DFT results

NiPdSn₂ (P2₁/m) / DFT-r2SCAN / average volume per atom: 18.2 Å³ per atom
cupric oxide (P4₂/mmc), V_O (q = 0) center, O-rich / DFT-r2SCAN / E_f: 2.72 eV
(1 1 2) Tm₂Ir₂Cu surface (Immm) / DFT-r2SCAN / vacuum work function: 3.76 eV
Cu₈PdAl₁₅O₃₂ (C2/m) / r²SCAN+U / E_f: -2.49 eV per atom